Calculated properties

## zinc-blende CdTe in F-43m, interstitial F
r2SCAN+rVV10 results
Bader charge of the F atom (defect charge +1): -0.74 e
Bader charge of the F atom (defect charge -1): -0.83 e